First-principles data

Task: estimate the vdW-DF result for monoclinic TiPt3S3Te4Se (space group Cm) (remark: doubtful: it includes the strain energy of another functional's geometry).
Answer: energy of mixing from TiPt3S3Se5 and TiPt3S3Te5 in the Cm structure -1.497 meV/atom